ordered KNaSe0.5Te0.5 (P4mm, No. 99) by MGGAC (remark: doubtful) → hole mass (harmonic mean over directions) 1.038 m_e
BeMg3SeTe3 (Pmm2, No. 25) by r2SCAN-L (remark: doubtful) → hole mass (harmonic mean over directions) 0.572 m_e
ordered K0.5Na0.5Se3At (R3, No. 146) by r²SCAN → hole mass (harmonic mean over directions) 0.780 m_e
TlAg2CsCl4 (P2/m, No. 10) by r²SCAN (remark: doubtful) → hole mass (harmonic mean over directions) 1.447 m_e
Sr2H2O2ClBr (P3m1, No. 156) by r²SCAN → hole mass (harmonic mean over directions) 1.452 m_e
ordered Mg0.5Zn0.5SiP2 (Cm, No. 8) by r2SCAN+rVV10 (remark: doubtful) → hole mass (harmonic mean over directions) 0.551 m_e
SrGe2Cl6 (C2/m) by r2SCAN+rVV10 → hole mass (harmonic mean over directions) 2.689 m_e
Cd3PCl3 (Pm) by GGA-PBEsol → hole mass (harmonic mean over directions) 0.334 m_e, shear modulus (Hill average) 7.01 GPa, Young's modulus (Hill average) 18.59 GPa, Poisson's ratio (Hill average) 0.325, longitudinal speed of sound in a polycrystal 2.691 km/s
GaAlSrS4 (I222, No. 23) by LMBJ (remark: doubtful) → hole mass (harmonic mean over directions) 1.076 m_e
Ba2SF2 (P-3m1) by GLLB-SC (remark: doubtful) → hole mass (harmonic mean over directions) 3.190 m_e
BiSb3O6 (Pc) by TASK → hole mass (harmonic mean over directions) 1.077 m_e
Ca2In2I5Cl (Amm2) by vdW-DF-cx → hole mass (harmonic mean over directions) 1.512 m_e, energy of mixing from CaInCl3 and CaInI3 in the Cmcm structure -4.838 meV/atom